Calculated properties

Q: What does PBEsol ΔSCF on r2SCAN+rVV10 geometries give for a Si atom (in C8H24GeO2SbSi2; bonded to 3 C and Sb; one of 2 alike) of the adsorbed product of the step O-Ge(OMe)3* + Sb(SiMe3)3 → O-Ge(OMe)2(Sb(SiMe3)2)* + SiMe3(OMe) (earlier: Ge(OMe)4 binds at O-H and loses OMe as MeOH) on hydroxylated α-cristobalite SiO₂(101) (single silanols, 4.9 OH/nm²) (coverage 0.61 per nm²) (remark: not checked against measurements; the product may have lower forms; less sure, as electrons probably drifted into a level that the hole pulls down)?
A: The core-level Si 2p3/2 binding-energy shift (relative to Si bonded to 3 C and Sb in gaseous Sb(SiMe3)3) is 0.51 eV.